DFT results

orthorhombic BiO8SbY2 (Cmmm) | PBEsol | θ_D^el: 453.4 K
orthorhombic O8Si3Ti (Pmmm) | r2SCAN | θ_D^el: 1060 K
tetragonal AgAlGaNi (P4mm) | HSE06 | θ_D^el: 316.9 K
monoclinic AgInSe2 (P2/m) | PBEsol | θ_D^el: 179.1 K [expt.: AgInSe2 (chalcopyrite, I-42d): Debye temperature = 138 K (single crystal)]
Ca2VNi2 (C2/m) | PET-OMat-S (machine-learned potential) | θ_D^el: 316.3 K
La2Pt3Si (Pmm2) | r2SCAN | θ_D^el: 180.0 K
monoclinic GaInN4Sc2 (P2/m) | r2SCAN | θ_D^el: 626.6 K
orthorhombic S2SbY3 (Immm) | PBEsol | θ_D^el: 341.0 K